Computed values

[PET-MAD-S 1.6 (machine-learned potential)] Ag3K3Sb2 (R-3m, No. 166): cell volume per atom = 31 A^3/atom
[mBEEF] Hg3SSe2 (P3m1, No. 156): cell volume per atom = 28 A^3/atom
[GGA-PBEsol] PbZnAg2O4 (I-4, No. 82): cell volume per atom = 15 A^3/atom
[revTPSS] In3Ti (I4/mmm, No. 139): cell volume per atom = 20 A^3/atom